First-principles data

Calculations on an O atom (bonded to 2 In, 1 Ga and 1 Zn at 1.90 to 2.35 Å) in amorphous InGaZnO4 of low density (5.24 g/cm³) (defect-free, quenched sample 7) with LAK on r²SCAN geometries (remark: such values missed their lab check; a learned potential made the glass) yield a ¹⁷O quadrupole coupling constant (C_Q) of 4.49 MHz.